Calculated properties

hydrogen interstitial defect in a-In-Sn-O, In/Sn = 9/1 (q = +1, O–H group with O–In = 2.21, 2.23, 2.25 Å and H···O = 1.99 Å to the next O) was studied in r²SCAN (remark: a learned potential made the glass; this method's wavenumbers just missed their lab check), where its harmonic O-H stretching frequency equals 3449 cm-1, its R_O-H equals 0.979 Å and its QTAIM charge of H equals 0.59 e.